compound	space group	case	functional	remark	result
Mo1 O6 Ta2	P4$_{2}$/mnm, no. 136	(001) surface, t$_{film}$ = 4.3 Å	PBEsol	-	work function 3.4 eV
Au4 Ca3 In2 Zn2	P$\bar{3}$m1, no. 164	-	HSE06	-	density of electronic states g(E) within roughly 0.4 eV on either side of the Fermi level 0.395 states/eV per atom
Ge1 S2 Se2 Sn1	P2$_{1}$/m, no. 11	free-standing 2D crystal, N = 3 layers	rVV10	doubtful	EA 6.1 eV
Ir1 Pt1	I4$_{1}$/amd, no. 141	(001) surface, t$_{film}$ = 3.9 Å	r2SCAN+SOC	doubtful: it includes the strain energy of another functional's geometry	surface energy per unit area 2.5 J/m²
Au1 Bi2 Ni1	P$\bar{3}$m1, no. 164	(10$\bar{1}$0) surface, t$_{film}$ = 15.0 Å	LDA	doubtful	density of electronic states g(E) within roughly 0.2 eV on either side of the Fermi level 0.496 states/eV per atom
YbAl3	Pm-3m	(111) surface, 9.7 Å film	PBEsol	-	density of electronic states g(E) within roughly 0.2 eV on either side of the Fermi level 0.978 states/eV per atom
ilmenite NiTiO3	R-3	Rh substituting for Ni, 1 in 8	r2SCAN	not the ground state	unit-cell edge length a 5.036 Å; cell parameter along the c axis 13.77 Å; relative variation of the volume per atom 0.770 %
Fe1 Ni1	P4/nmm, no. 129	(100) surface, t$_{film}$ = 4.9 Å	vdW-DF-cx	doubtful: it includes the strain energy of another functional's geometry	surface energy per unit area 3.2 J/m²
Au1 Ca1 Si3 Sr1	Fmmm, no. 69	Sb dopant on a Si site (Sb$_{Si}$) (site 1 of 2), 1/12 substitution	AM05	doubtful: it includes the strain energy of another functional's geometry	substitutional energy 0.6 eV
Ag1 Au1 La1 Pd1	R3m, no. 160	-	PET-OMat-S (machine-learned potential)	-	formation energy from the elements -0.6 eV per atom
Y3AlSe2	Immm	(001) surface, 12.7 Å film	BLYP	-	density of electronic states g(E) within roughly 0.2 eV on either side of the Fermi level 0.234 states/eV per atom
TiCoSn	P63/mmc	-	r2SCAN	-	unit-cell edge length a 4.405 Å; cell parameter along the c axis 5.489 Å